Q: What does LAK on r2SCAN geometries give for an O atom (neighbours Zn at 1.90 Å (which has 3 O), Zn at 1.95 Å (4 O), Zn at 1.98 Å (4 O), Zn at 2.04 Å (4 O); 2.84 Å from the defect) at interstitial H (charge -1; as H on metal; nearest metals Zn at 1.6 Å, Zn at 1.7 Å, Zn at 2.8 Å, Zn at 2.8 Å and Ga at 2.9 Å) in amorphous multicomponent oxide with In, Ga and Zn cations in a mole ratio of 1:3:6 (remark: such values missed their lab check; a learned potential made the glass; usually not the lowest form at this charge; includes a lasting rearrangement of the glass; the sign means little, as η is near 1)?
A: The ¹⁷O quadrupolar coupling constant C_Q is -1.18 MHz and the quadrupolar asymmetry parameter ηQ is 0.94.

Task: estimate the DFT-r2SCAN result for an O atom (bonded to 2 In, 1 Ga and 1 Zn at 1.82 to 2.30 Å) in amorphous multicomponent oxide with In, Ga and Zn cations in a mole ratio of 4:1:1 (defect-free, melt-quenched sample 6) (remark: such values missed their lab check; a learned potential made the glass).
Answer: ¹⁷O quadrupolar coupling constant C_Q -1.84 MHz and quadrupolar asymmetry parameter ηQ 0.76

Q: What does LAK on r2SCAN geometries give for an O atom (bonded to 2 Ga and 1 Zn; 3.42 Å from the defect) at an O vacancy (charge 0; the missing O was bonded to 2 Ga and 1 Zn; nearest metals Ga at 1.5 Å, Ga at 1.7 Å, Zn at 2.0 Å, Zn at 3.5 Å and Ga at 3.6 Å) in amorphous multicomponent oxide with In, Ga and Zn cations in a mole ratio of 1:1:2 (remark: such values missed their lab check; a learned potential made the glass)?
A: The ¹⁷O quadrupolar coupling constant C_Q is 5.14 MHz.

Q: What does LAK on r2SCAN geometries give for an O atom (bonded to 2 In and 2 Zn; 3.98 Å from the defect) at an O vacancy with one H 2.5 Å away (charge -1; as H on metal; the missing O was bonded to 2 In, 1 Ga and 1 Zn; the metals nearest to the vacant site are In at 1.8 Å, In at 1.9 Å, In at 2.7 Å, In at 3.3 Å and Ga at 3.6 Å) in amorphous In-Ga-Zn oxide (In:Ga:Zn = 5:1:3) (remark: such values missed their lab check; a learned potential made the glass; it may ionize in a larger cell; metals trap two of the electrons, and in HSE06 such forms are almost never as stable as charge +1)?
A: The ¹⁷O quadrupolar coupling constant C_Q is -1.76 MHz.

Task: estimate the LAK on r2SCAN geometries result for an O atom (bonded to 1 In and 2 Ga; to 3 Ga without the defect; 3.52 Å from the defect) at an O vacancy holding two H (charge +2; as one H on metal and a hydroxyl; the missing O was bonded to 3 Ga; nearest metals Ga at 1.8 Å, Ga at 2.1 Å, Ga at 2.1 Å, Ga at 3.1 Å and Ga at 3.6 Å) in amorphous In-Ga oxide (In:Ga = 1:5) (remark: such values missed their lab check; a learned potential made the glass).
Answer: ¹⁷O quadrupolar coupling constant C_Q -4.30 MHz

Q: What does HSE06 on r2SCAN geometries give for an O atom (bonded to 2 Ga and 1 Zn; 2.73 Å from the defect) at interstitial H (charge -1; as a hydroxyl; nearest metals Zn at 2.5 Å, Zn at 2.5 Å, In at 2.7 Å, Ga at 2.7 Å and Zn at 3.2 Å) in amorphous In-Ga-Zn oxide (In:Ga:Zn = 2:1:3) (remark: such values missed their lab check; a learned potential made the glass; it may ionize in a larger cell; metals trap two of the electrons, and in HSE06 such forms are almost never as stable as charge +1)?
A: The ¹⁷O quadrupolar coupling constant C_Q is 5.73 MHz.

Q: What does LAK on r2SCAN geometries give for an O atom (of a hydroxyl; neighbours In at 2.22 Å (which has 6 O), In at 2.23 Å (6 O); H at 0.968 Å; 0.97 Å from the defect) at interstitial H (charge -1; as a hydroxyl; nearest metals In at 2.5 Å, In at 2.6 Å, In at 2.8 Å, In at 2.9 Å and In at 3.3 Å) in amorphous In-Zn-O with In:Zn = 1:2 (remark: such values missed their lab check; a learned potential made the glass; metals trap two of the electrons, and in HSE06 such forms are almost never as stable as charge +1; includes a lasting rearrangement of the glass)?
A: The ¹⁷O quadrupolar coupling constant C_Q is -7.45 MHz and the quadrupolar asymmetry parameter ηQ is 0.22.

Q: What does DFT-r2SCAN give for an O atom (bonded to 2 In and 1 Ga; to 2 In and 2 Ga without the defect; 3.59 Å from the defect) at interstitial H (charge +1; as a hydroxyl; nearest metals Ga at 2.4 Å, In at 2.8 Å, Ga at 2.8 Å, In at 3.0 Å and Ga at 3.1 Å) in amorphous In-Ga-O with In:Ga = 1:2 (remark: such values missed their lab check; a learned potential made the glass)?
A: The ¹⁷O quadrupolar coupling constant C_Q is 5.05 MHz and the quadrupolar asymmetry parameter ηQ is 0.66.

Task: estimate the HSE06 on r2SCAN geometries result for an O atom (neighbours Ga at 1.88 Å (which has 4 O), Ga at 1.95 Å (5 O), Ga at 1.95 Å (4 O); 3.85 Å from the defect) at an O vacancy (charge 0; the missing O was bonded to 2 Ga and 1 Zn; nearest metals Ga at 1.5 Å, Ga at 1.6 Å, Zn at 2.7 Å, Ga at 3.0 Å and Ga at 3.5 Å) in amorphous multicomponent oxide with In, Ga and Zn cations in a mole ratio of 1:4:1 (remark: such values missed their lab check; a learned potential made the glass).
Answer: ¹⁷O quadrupolar coupling constant C_Q 5.78 MHz and quadrupolar asymmetry parameter ηQ 0.38

Task: estimate the DFT-r2SCAN result for an O atom (bonded to 2 In and 1 Ga at 1.81 to 2.14 Å) in amorphous In-Ga oxide (In:Ga = 2:1) (defect-free, quenched sample 7) (remark: such values missed their lab check; a learned potential made the glass).
Answer: ¹⁷O quadrupolar coupling constant C_Q 5.69 MHz and quadrupolar asymmetry parameter ηQ 0.49

Q: What does LAK on r2SCAN geometries give for an O atom (bonded to 3 Ga; 3.40 Å from the defect) at an O vacancy (charge 0; the missing O was bonded to 2 Ga; nearest metals Ga at 1.4 Å, Ga at 1.6 Å, Ga at 2.7 Å, Ga at 3.6 Å and Ga at 3.6 Å) in amorphous-phase Ga2O3 (remark: such values missed their lab check; a learned potential made the glass)?
A: The ¹⁷O quadrupolar coupling constant C_Q is 5.18 MHz.

Q: What does LAK on r2SCAN geometries give for an O atom (bonded to 3 Ga; 3.41 Å from the defect) at interstitial H (charge -1; as a hydroxyl; nearest metals Ga at 2.3 Å, Ga at 2.6 Å, In at 2.6 Å, Ga at 2.7 Å and In at 2.7 Å) in amorphous In-Ga-O with In:Ga = 1:1 (remark: such values missed their lab check; a learned potential made the glass; metals trap two of the electrons, and in HSE06 such forms are almost never as stable as charge +1; includes a lasting rearrangement of the glass)?
A: The ¹⁷O quadrupolar coupling constant C_Q is 5.01 MHz.

Task: estimate the DFT-r2SCAN result for an O atom (bonded to 2 In and 2 Ga; 2.51 Å from the defect) at an O vacancy holding one H (charge -1; as H on metal; the missing O was bonded to 2 In and 1 Ga; nearest metals Ga at 1.9 Å, In at 2.3 Å, In at 2.3 Å, In at 3.3 Å and In at 3.5 Å) in amorphous multicomponent oxide with In, Ga and Zn cations in a mole ratio of 3:2:1 (remark: such values missed their lab check; a learned potential made the glass; it may ionize in a larger cell; metals trap two of the electrons, and in HSE06 such forms are almost never as stable as charge +1).
Answer: ¹⁷O quadrupolar coupling constant C_Q -1.78 MHz and quadrupolar asymmetry parameter ηQ 0.26

Task: estimate the DFT-r2SCAN result for an O atom (bonded to 2 Ga and 2 Zn; 2.93 Å from the defect) at an O vacancy with one H 2.2 Å away (charge -1; as H on metal; the missing O was bonded to 3 In and 1 Ga; the metals nearest to the vacant site are Ga at 1.6 Å, In at 2.2 Å, In at 2.5 Å, In at 2.5 Å and Ga at 3.4 Å) in amorphous multicomponent oxide with In, Ga and Zn cations in a mole ratio of 2:1:2 (remark: such values missed their lab check; a learned potential made the glass; it may ionize in a larger cell; metals trap two of the electrons, and in HSE06 such forms are almost never as stable as charge +1).
Answer: ¹⁷O quadrupolar coupling constant C_Q 2.75 MHz and quadrupolar asymmetry parameter ηQ 0.12

Q: What does DFT-r2SCAN give for an O atom (bonded to 2 Ga and 1 Zn at 1.87 to 2.02 Å) in amorphous Ga-Zn-O with Ga:Zn = 1:1 (defect-free, melt-quenched sample 6) (remark: such values missed their lab check; a learned potential made the glass)?
A: The ¹⁷O quadrupolar coupling constant C_Q is 5.58 MHz and the quadrupolar asymmetry parameter ηQ is 0.36.

Task: estimate the HSE06 on r2SCAN geometries result for an O atom (bonded to 3 In and 1 Zn; 2.95 Å from the defect) at interstitial H (charge -1; as a hydroxyl; nearest metals Zn at 2.5 Å, Ga at 2.7 Å, In at 2.7 Å, Zn at 2.7 Å and In at 2.9 Å) in amorphous In-Ga-Zn oxide (In:Ga:Zn = 3:1:1) (remark: such values missed their lab check; a learned potential made the glass; it may ionize in a larger cell; metals trap two of the electrons, and in HSE06 such forms are almost never as stable as charge +1).
Answer: ¹⁷O quadrupolar coupling constant C_Q -2.29 MHz